DFT results

With r2SCAN+rVV10, we obtain for tetrakis(dimethylamido)hafnium adsorbed on a full inhibitor layer of butanal (bound by butanal → C4H7O* + ½ H2; 5.4 per nm²), less one molecule per cell, on clean Pt(111) surface (1.67 nm² supercell) (remark: the reference layer relaxed to a lower form) a shortest distance from the molecule's N to an inhibitor's H of 2.43 Å, a height of the precursor Hf atom above the topmost heavy atom of the undisturbed layer of 1.7 Å and an adsorbate net charge from Bader analysis of 0.03 e.

With r2SCAN+rVV10, we obtain for dicarbonyl(methylcyclopentadienyl)(nitrosyl)molybdenum adsorbed on a full inhibitor layer of aniline (bound by aniline → C6H6N* + ½ H2; 2.7 per nm²), less one molecule per cell, on clean W(110) surface (1.48 nm² supercell) a shortest distance from the molecule's N to an inhibitor's H of 1.87 Å, a minimum O(molecule)–W(surface) distance of 1.95 Å, a height of the precursor Mo atom above the topmost heavy atom of the undisturbed layer of 1.7 Å and an adsorbate net charge from Bader analysis of -1.27 e.

Calculations on tetrakis(dimethylamido)molybdenum adsorbed on a full inhibitor layer of bis(dimethylamino)dimethylsilane (bound by SiMe2(NMe2)2 + H* → SiC4H12N* + C2H7N; 2.1 per nm²) on a-SiO2 slab with 4.1 surface OH per nm² (1.45 nm² supercell) with r2SCAN+rVV10 (remark: one patch of a glass that a learned potential made; the slab has a lower form) yield a shortest distance from the molecule's N to an inhibitor's H of 2.55 Å, a height of the precursor Mo atom above the topmost heavy atom of the undisturbed layer of 2.1 Å and an adsorbate net charge from Bader analysis of 0.01 e.

Calculations on tetrakis(dimethylamido)hafnium adsorbed on a full inhibitor layer of butylphosphonic acid (bound by BuPO3H2 → PC4H10O3* + H*; 2.8 per nm²), less one molecule per cell, on wurtzite CoO(0001) with 5.7 bridging OH per nm² (a model of cobalt's native oxide) (1.40 nm² cell) with r2SCAN+rVV10 yield a shortest distance from the molecule's N to an inhibitor's H of 1.86 Å, a minimum Hf(molecule)–O(surface) distance of 2.31 Å, a height of the precursor Hf atom above the topmost heavy atom of the undisturbed layer of -1.5 Å and an adsorbate net charge from Bader analysis of 0.05 e.